LAK on r2SCAN geometries predicts that an In atom (bonded to 6 O; 3.02 Å from the defect) at interstitial H (charge -1; as a hydroxyl; nearest metals Ga at 2.3 Å, Ga at 2.5 Å, Zn at 2.8 Å, In at 2.9 Å and In at 3.0 Å) in InGaZnO4 in the amorphous state (remark: such values missed their lab check, which had only other elements; a learned potential made the glass; it may ionize in a larger cell; metals trap two of the electrons, and in HSE06 such forms are almost never as stable as charge +1; includes a lasting rearrangement of the glass) has a QCC C_Q for In-115 of -169 MHz.